DFT results

Formula & Symmetry & Method & Largest atomic spin magnetic moment [μB] \\
\hline
VSeO5 & Pnma & DFT-r2SCAN & 0.846 \\